When MgGeTeO6 (P42nm) is calculated with r2SCAN+rVV10, the magnetic moment is 0.0 μ_B/atom.
We ran revTPSS on ScAu2Al (P63/mmc) and found that its magnetic moment is 0.0 μ_B/atom.
When TiTa2Nb2Ni14Te (I4mm) is calculated with r2SCAN meta-GGA, the magnetic moment is 0.0 μ_B/atom.
When Ir2SbAsS2 (P21) is calculated with r2SCAN+rVV10, the magnetic moment is 0.0 μ_B/atom.
We ran GGA-PBEsol on LiNbO3-type MgTiO3 and found that its magnetic moment is 0.0 μ_B/atom.
When Ni5Cu2Zn6 (I-43m) is calculated with r2SCAN meta-GGA, the magnetic moment is 0.0 μ_B/atom.
We ran r2SCAN meta-GGA on SnF3 (Fm-3m) and found that its magnetic moment is 0.0 μ_B/atom.
We ran r2SCAN meta-GGA on Zn3ScN3 (P63/mmc) and found that its magnetic moment is 0.0 μ_B/atom.
When Ba5Hf2S11 (P1) is calculated with r2SCAN+rVV10, the magnetic moment is 0.0 μ_B/atom.
When Ir3PtGaGe3 (Pm) is calculated with r2SCAN meta-GGA, the magnetic moment is 0.0 μ_B/atom.
When Rb5H4 (P-3m1) is calculated with r2SCAN+rVV10, the magnetic moment is 0.0 μ_B/atom.
We ran r2SCAN+rVV10 on CdSn4Te5 (I4/m) and found that its magnetic moment is 0.0 μ_B/atom.
We ran r2SCAN+rVV10 on Cs2InAsTe (Pbcm) and found that its magnetic moment is 0.0 μ_B/atom.
We ran r2SCAN meta-GGA on CaY2Sb3 (Immm) and found that its magnetic moment is 0.0 μ_B/atom.
We ran r2SCAN meta-GGA on BeCO3 (R-3c) and found that its magnetic moment is 0.0 μ_B/atom.
When Y2VO4(AsO4) (I-4m2) is calculated with r2SCAN meta-GGA, the magnetic moment is 0.0 μ_B/atom.
When Li10BaLa4Al4SiO20 (I-42m) is calculated with HSE06 hybrid DFT, the magnetic moment is 0.0 μ_B/atom.
We ran r2SCAN meta-GGA on Ti2AuC (P-3m1) and found that its magnetic moment is 0.0 μ_B/atom.
When PmScO3 (Pnma) is calculated with r2SCAN meta-GGA (remark: 4f moments left out), the magnetic moment is 0.0 μ_B/atom.
We ran r2SCAN+rVV10 on NaTeOF5 (P1) and found that its magnetic moment is 0.0 μ_B/atom.
We ran r2SCAN meta-GGA on Zr12CdTlC6Te4 (Amm2) and found that its magnetic moment is 0.0 μ_B/atom.
We ran r2SCAN meta-GGA on CuAl2Se4 (I-42m) and found that its magnetic moment is 0.0 μ_B/atom.
We ran r2SCAN meta-GGA on SrZrGeO5 (C2/c) and found that its magnetic moment is 0.0 μ_B/atom.
We ran r2SCAN+rVV10 on Na2HfTe3 (R-3) and found that its magnetic moment is 0.0 μ_B/atom.
We ran r2SCAN meta-GGA on NaLi3Rh2O6 (C2/m) (remark: the magnetic order is undecided) and found that its magnetic moment is 0.2 μ_B/atom.
We ran r2SCAN+rVV10 on ordered Mg0.5Hg0.5O (R-3m) and found that its magnetic moment is 0.0 μ_B/atom.
When NaTa7W6Bi2 (P4/mmm) is calculated with r2SCAN meta-GGA, the magnetic moment is 0.0 μ_B/atom.
We ran r2SCAN meta-GGA on Sr3LaBiSe3 (I-43m) and found that its magnetic moment is 0.0 μ_B/atom.
When Be2SnSiAs4 (C2) is calculated with r2SCAN+rVV10, the magnetic moment is 0.0 μ_B/atom.
When TaCoB2 (Pnma) is calculated with r2SCAN meta-GGA, the magnetic moment is 0.0 μ_B/atom.
We ran r2SCAN meta-GGA on CuZn2AlS4 (I-42m) and found that its magnetic moment is 0.0 μ_B/atom.
We ran r2SCAN+U on W2O5 (P2/m) and found that its magnetic moment is 0.0 μ_B/atom.